DFT results

Compound  Space group  Case  Functional  Remark  Electron affinity (semilocal DFT) [eV]  Ionization potential (semilocal DFT) [eV]
ordered AgInTe0.5Se1.5  C2  (001) surface plane  r2SCAN+rVV10  from the mean of two faces 0.3 eV apart  4.97  5.45